Calculated properties

1. C1 In2 O1 Y6 (Fm-3m), neutral In interstitial, 30-atom cell: r2SCAN+rVV10 density of states within about 0.4 eV of the Fermi level 0.463 states/eV per atom
2. Cu2 Ir1 Mg3 (P-3m1), Fe atom occupying a Cu lattice site (site 3 of 3), 1 in 12: r2SCAN+rVV10 (remark: doubtful) density of states within about 0.4 eV of the Fermi level 0.343 states/eV per atom
3. Ir2 Sn1 U2 (P4/mbm), neutral vacant Sn site, 30-atom cell: rVV10 density of states within about 0.4 eV of the Fermi level 2.019 states/eV per atom, spin polarisation near the Fermi level 45.91 %, largest spin moment on one atom 1.031 μB
4. B2 C1 Lu1 (Pbam): r2SCAN+SOC density of states within about 0.4 eV of the Fermi level 0.170 states/eV per atom
5. Co1 Cr3 (Pm-3n): optB88-vdW density of states within about 0.4 eV of the Fermi level 1.403 states/eV per atom, spin polarisation near the Fermi level -2.21 %, largest spin moment on one atom 0.663 μB
6. Al1 Cu4 Mo1 (C2): v2-sregTM density of states within about 0.4 eV of the Fermi level 0.643 states/eV per atom, spin polarisation near the Fermi level -6.45 %, largest spin moment on one atom 0.447 μB
7. ZrNb5N6 (P-6m2), neutral N vacancy (site 3 of 3), 48-atom cell: DFT-HSE06 density of states within about 0.4 eV of the Fermi level 0.230 states/eV per atom
8. Cl1 Fe1 O3 Sr2 (P4/nmm), N atom occupying an O lattice site (next to 1 Fe), 8.33% N: rSCAN density of states within about 0.4 eV of the Fermi level 0.140 states/eV per atom, spin polarisation near the Fermi level 15.58 %, net spin moment of the cell 18.69 μB, largest spin moment on one atom 3.966 μB
9. C1 Mo3 N5 Nb3 (P3m1), neutral vacant N site (site 5 of 5), 48-atom cell: DFT-PBEsol density of states within about 0.4 eV of the Fermi level 0.486 states/eV per atom
10. L12 Pt3Sn (Pm-3m), Cu atom occupying a Pt lattice site, 1 in 24: DFT-HSE06 density of states within about 0.4 eV of the Fermi level 0.183 states/eV per atom
11. Fe1 In3 Pt12 (P4/mmm): r2SCAN+rVV10 density of states within about 0.4 eV of the Fermi level 0.616 states/eV per atom, spin polarisation near the Fermi level 3.55 %, largest spin moment on one atom 3.626 μB
12. CuSbSnS4 (Imma), Ti substituting for Sn, 1 in 4: DFT-HSE06 (remark: doubtful: the average over energy may be far from the value at the Fermi level itself, and can even change the other way) density of states within about 0.4 eV of the Fermi level 0.122 states/eV per atom
13. Ta3W2Mo (Pm), neutral Ta vacancy (next to 5 Ta and 3 W), 36-atom cell: DFT-PBEsol density of states within about 0.4 eV of the Fermi level 0.747 states/eV per atom
14. Al1 Rh1 Ru1 Ti1 (F-43m), Ga atom occupying an Al lattice site, 1 in 8: DFT-PBEsol density of states within about 0.4 eV of the Fermi level 0.150 states/eV per atom
15. Ga1 La2 Pt3 Si4 (P-4m2), neutral vacant Si site (site 1 of 3), 30-atom cell: DFT-HSE06 density of states within about 0.4 eV of the Fermi level 0.308 states/eV per atom
16. Ca2 In1 Pd4 Sb3 (P-4m2), neutral In on the Pd site (site 3 of 3), 30-atom cell: DFT-PBEsol density of states within about 0.4 eV of the Fermi level 0.448 states/eV per atom
17. Bi1 Sc4 Se1 Te2 (P2/m), W atom occupying a Bi lattice site, 1 in 4: DFT-r2SCAN density of states within about 0.4 eV of the Fermi level 0.582 states/eV per atom
18. Pt3Ag (C2/m), neutral O interstitial, 36-atom cell: DFT-PBEsol (remark: doubtful: it relaxed to a cell whose proportions differ from the given one's by over 8%) density of states within about 0.4 eV of the Fermi level 1.027 states/eV per atom
19. C1 Sn1 Y2 (R-3m), neutral vacant Sn site, 28-atom cell: DFT (LDA) density of states within about 0.4 eV of the Fermi level 0.363 states/eV per atom
20. Mg3 Pd1 (P63cm), neutral Mg on the Pd site, 24-atom cell: DFT-HSE06 density of states within about 0.4 eV of the Fermi level 0.347 states/eV per atom
21. MoPt2-type WPt2, Si atom occupying a W lattice site, 1 in 9: DFT-PBEsol density of states within about 0.4 eV of the Fermi level 0.501 states/eV per atom
22. As1 La2 O2 P1 Pd2 (P4mm), Sn atom occupying an As lattice site, 1 in 4: DFT-PBEsol density of states within about 0.4 eV of the Fermi level 0.370 states/eV per atom
23. Ge2C (P21), neutral Ge vacancy (next to 4 Ge), 24-atom cell: GFN1-xTB (tight binding) density of states within about 0.4 eV of the Fermi level 0.244 states/eV per atom
24. Cu2 Sn1 Te3 (Cm), Ti atom occupying a Sn lattice site, 1 in 5: r2SCAN+rVV10 density of states within about 0.4 eV of the Fermi level 0.269 states/eV per atom, spin polarisation near the Fermi level 11.60 %, net spin moment of the cell 0.785 μB, largest spin moment on one atom 0.689 μB